At the HSEsol level, a two-dimensional crystal of HfSn2S3Se3 in R3, no. 146 (1 monolayer) (remark: doubtful) shows a valence band maximum below the vacuum level of 6.6 eV.
At the DFT-HSE06 level, the (010) surface of Cd3Zn2S3Te2 in Cm, no. 8 (8.3 Å thick layer) shows a valence band maximum below the vacuum level of 6.2 eV.
At the DFT-r2SCAN level, the (110) surface of Mg2STe in I-42d, no. 122 (8.6 Å thick layer) shows a valence band maximum below the vacuum level of 6.1 eV.
At the DFT-PBEsol level, the (110) surface of Zn2PAt in I-42d, no. 122 (8.5 Å thick layer) shows a valence band maximum below the vacuum level of 5.5 eV.
According to DFT-r2SCAN, the (010) surface of NbVO5 in P2_1/m, no. 11 (3.7 Å thick layer) has a valence band maximum below the vacuum level of 7.3 eV.
According to HSE06+D3, a two-dimensional crystal of Sn2S3Se in C2/m, no. 12 (1 monolayer) has a valence band maximum below the vacuum level of 6.9 eV.
According to DFT-HSE06, the (100) surface of SrTe2 in I4/mcm (10.4 Å film) has a valence band maximum below the vacuum level of 5.2 eV.
At the HSE06+D3 level, a sheet of InAlCl6 in C2 (2 layers) shows a valence band maximum below the vacuum level of 8.9 eV.
At the MVS level, the (100) surface of LiInS2 in Pna21 (13.8 Å film) shows a valence band maximum below the vacuum level of 6.3 eV.
According to HSE06@PBE, the (100) surface of BZrN2Cl in I-4m2, no. 119 (5.9 Å thick layer) has a valence band maximum below the vacuum level of 6.8 eV.
According to DFT-r2SCAN, the (11-20) surface of KBiSSe in R3m (4.2 Å film) has a valence band maximum below the vacuum level of 4.6 eV.
At the DFT-PBEsol level, the (11-20) surface of SrHSBr in P6_3mc, no. 186 (4.7 Å thick layer) shows a valence band maximum below the vacuum level of 6.3 eV.